Relaxed structures from a DFT study of these cases:
- an O vacancy with added 2 H near the interface of HfO2 on GaN(0001)
- an O vacancy near the interface of HfO2 on GaN(0001)

They can include metastable forms and reference structures, such as a clean host or a free molecule. Learned potentials proposed many of the starting structures, and made any amorphous part.

A periodic cell (Ga75H6Hf36N75O72, charge -1, net moment 1 μB), relaxed in HSE06:
264
Lattice="11.4785 0 0 -0.4415 11.47 0 0.3635 -0.1144 23.3649" pbc="T T T"
N 10.275 7.924 0.044
N 6.737 0.477 0.065
N 5.771 3.498 0.116
N 2.58 4.105 0.097
N 1.006 10.316 0.067
N 0.632 1.792 0.201
N 8.969 2.676 0.161
N 10.992 4.786 0.188
N 4.858 6.479 0.189
N 7.002 8.694 0.191
N 4.149 9.409 0.175
N 8.014 5.696 0.275
N 1.833 7.087 0.262
N 9.361 11.02 0.252
N 3.681 1.073 0.369
Ga 8.839 9.15 0.641
Ga 0.543 8.491 0.716
Ga 8.498 0.912 0.798
Ga 5.417 1.719 0.844
Ga 7.544 3.861 0.819
Ga 4.377 4.666 0.769
Ga 9.838 6.173 0.814
Ga 5.837 10.128 0.819
Ga 2.812 10.682 0.759
Ga 0.138 0.069 0.885
Ga 2.294 2.319 0.949
Ga 10.743 3.014 0.891
Ga 1.242 5.312 0.884
Ga 6.641 6.929 0.957
Ga 3.553 7.712 0.954
N 8.464 0.833 2.748
N 0.5 8.478 2.705
N 8.88 9.22 2.669
N 2.723 10.748 2.743
N 0.069 0.038 2.806
N 5.384 1.619 2.786
N 10.67 3.083 2.839
N 7.565 3.892 2.776
N 4.432 4.656 2.754
N 1.347 5.388 2.818
N 9.768 6.181 2.774
N 5.812 10.051 2.776
N 2.281 2.346 2.865
N 6.66 6.934 2.856
N 3.57 7.711 2.863
Ga 6.706 0.344 3.419
Ga 3.619 1.054 3.41
Ga 8.889 2.606 3.42
Ga 5.787 3.408 3.408
Ga 2.694 4.143 3.449
Ga 11.065 4.885 3.441
Ga 8.014 5.667 3.436
Ga 4.885 6.417 3.446
Ga 1.78 7.19 3.412
Ga 10.205 7.98 3.364
Ga 7.133 8.752 3.388
Ga 4.051 9.508 3.418
Ga 0.964 10.231 3.401
Ga 9.321 10.986 3.377
Ga 0.504 1.817 3.464
N 10.194 7.965 5.333
N 9.312 11.001 5.343
N 6.687 0.313 5.365
N 3.591 1.058 5.363
N 0.482 1.823 5.402
N 8.875 2.597 5.375
N 5.788 3.38 5.363
N 2.687 4.134 5.392
N 11.069 4.892 5.392
N 7.994 5.665 5.385
N 4.893 6.426 5.386
N 1.791 7.185 5.37
N 7.116 8.729 5.351
N 4.032 9.485 5.368
N 0.935 10.236 5.361
Ga 11.514 0.031 5.997
Ga 8.448 0.811 6.007
Ga 5.358 1.582 5.977
Ga 2.256 2.333 5.984
Ga 10.635 3.107 6.021
Ga 7.559 3.875 6.005
Ga 4.457 4.643 5.999
Ga 1.354 5.405 6.018
Ga 9.761 6.19 6.001
Ga 6.662 6.952 5.995
Ga 3.56 7.705 5.992
Ga 0.469 8.457 6
Ga 8.874 9.227 6.008
Ga 5.795 9.998 5.998
Ga 2.7 10.745 5.994
N 5.352 1.568 7.923
N 2.238 2.324 7.931
N 4.446 4.635 7.94
N 2.684 10.733 7.947
N 11.497 0.034 7.957
N 8.435 0.807 7.966
N 10.631 3.108 7.984
N 7.561 3.87 7.964
N 1.347 5.394 7.981
N 9.752 6.188 7.952
N 6.641 6.954 7.956
N 3.546 7.698 7.951
N 0.454 8.444 7.958
N 8.861 9.225 7.971
N 5.776 9.992 7.952
Ga 3.58 1.059 8.521
Ga 5.774 3.356 8.529
Ga 2.684 4.101 8.546
Ga 7.984 5.684 8.547
Ga 6.669 0.295 8.588
Ga 0.475 1.816 8.575
Ga 8.878 2.576 8.616
Ga 11.043 4.903 8.61
Ga 4.868 6.424 8.567
Ga 1.786 7.186 8.591
Ga 10.171 7.956 8.641
Ga 7.096 8.736 8.621
Ga 4.021 9.468 8.589
Ga 0.907 10.226 8.556
Ga 9.295 10.998 8.631
N 6.67 0.294 10.543
N 3.589 1.051 10.452
N 0.482 1.793 10.541
N 5.771 3.355 10.465
N 2.69 4.058 10.5
N 7.969 5.698 10.486
N 4.833 6.41 10.525
N 0.903 10.209 10.503
N 8.884 2.57 10.613
N 11.025 4.914 10.581
N 1.766 7.163 10.568
N 10.163 7.958 10.608
N 7.073 8.749 10.581
N 4.011 9.459 10.558
N 9.285 11.003 10.599
Ga 7.536 3.906 10.987
Ga 2.674 10.75 11.041
Ga 11.508 0.001 11.14
Ga 5.344 1.578 11.098
Ga 2.267 2.268 11.095
Ga 4.45 4.607 11.091
Ga 1.363 5.333 11.067
Ga 6.626 6.947 11.075
Ga 10.677 3.105 11.216
Ga 3.522 7.689 11.191
Ga 0.449 8.46 11.169
Ga 5.751 10.028 11.246
Ga 8.402 0.766 11.258
Ga 9.686 6.189 11.276
Ga 8.837 9.221 11.331
H 11.502 3.4 12.661
O 7.429 4.013 12.828
O 5.278 1.52 12.916
O 1.758 5.226 12.899
O 6.354 6.893 12.907
H 8.816 9.306 12.886
O 2.547 10.961 12.862
O 0.213 0.023 12.998
H 9.863 2.132 13.007
O 2.353 2.183 13.027
O 4.49 4.447 12.987
O 9.437 6.232 13.089
O 3.391 7.773 13.084
O 0.662 8.534 13.083
O 5.62 10.053 13.141
O 8.057 0.643 13.201
Hf 0.142 1.872 13.977
Hf 8.046 2.53 14.04
Hf 2.866 3.892 14.046
Hf 1.569 6.958 14
Hf 5.254 8.232 14.029
Hf 3.951 0.8 14.093
Hf 6.175 5.148 14.074
Hf 1.092 10.307 14.217
Hf 7.025 10.968 14.848
O 9.298 3.794 14.946
O 4.884 6.422 14.896
O 7.021 8.862 14.909
O 6.3 3.335 15.018
O 0.009 5.941 14.959
Hf 9.439 5.925 14.991
O 1.146 3.276 15.12
O 1.185 0.608 15.191
O 2.611 5.472 15.3
O 2.851 10.639 15.296
O 5.54 0.386 15.45
O 10.326 1.589 15.46
O 3.712 2.378 15.492
O 7.435 5.867 15.5
O 7.784 1.448 15.793
O 1.846 7.749 15.789
O -0.042 9.691 15.75
O 8.772 10.556 15.844
O 4.436 8.624 15.936
O 9.634 7.647 16.215
Hf 0.89 4.835 16.45
Hf 3.7 6.843 16.483
Hf 11.046 -0.023 16.571
Hf 8.021 8.768 16.644
Hf 5.914 2.158 16.698
Hf 4.226 10.48 16.823
Hf 9.319 2.813 16.881
O 6.381 10.201 16.94
O 9.262 5.009 17.102
O 5.064 5.294 17.111
Hf 2.533 2.12 17.304
Hf 0.054 8.306 17.277
O 7.395 3.247 17.517
O 2.496 4.217 17.477
O 11.235 3.573 17.554
Hf 7.137 5.34 17.596
O 0.88 1.097 17.684
O 0.334 6.266 17.73
O 3.493 0.412 17.862
O 7.085 7.397 17.88
O 9.885 1.205 18.035
O 1.702 8.916 18.135
O 10.631 10.026 18.104
O 6 0.699 18.227
O 4.416 2.703 18.225
O 3.433 6.721 18.523
O 8.221 9.498 18.66
O 4.509 9.6 18.654
Hf 4.038 4.726 18.791
Hf 10.265 5.423 18.856
Hf 6.418 10.448 19.066
Hf 11.413 2.129 19.23
O 10.23 7.533 19.17
O 6.017 4.736 19.29
O 8.316 5.688 19.26
O 1.949 2.627 19.399
Hf 2.943 8.617 19.57
Hf 4.383 0.977 19.726
O 9.954 3.553 19.651
Hf 7.975 7.597 19.798
Hf 9.736 10.374 19.872
O 8.413 0.077 20.346
O 11.448 0.453 20.389
O 6.448 8.858 20.415
O 2.678 10.47 20.413
O 5.816 -0.099 20.672
O 5.594 2.358 20.758
O 1.505 7.577 20.825
O 4.104 4.69 20.934
O 1.57 4.962 20.858
O 11.422 9.643 20.908
O 10.233 5.762 21.079
O 4.072 7.614 21.054
O 9.132 8.754 21.067
Hf 6.189 4.347 21.212
Hf 10.954 7.693 21.23
O 2.957 1.342 21.274
O 11.535 2.778 21.308
O 7.941 3.254 21.316
O 6.896 6.438 21.312
Hf 7.176 1.219 21.437
Hf 1.98 3.152 21.526
Hf 1.183 11.126 21.454
Hf 9.928 3.854 21.711
Hf 2.774 6.235 21.715
Hf 5.767 8.008 22.07
H 9.755 10.992 22.605
H 3.958 1.055 22.721
H 8.231 5.818 22.654
